DFT results

formula, space group, case, functional, remark, net spin moment of the cell [μB], largest spin moment on one atom [μB]
MgBa2F6, No. 164, "neutral Li in an interstitial position, 27-atom cell", DFT (LDA), doubtful, 0.004, 0.001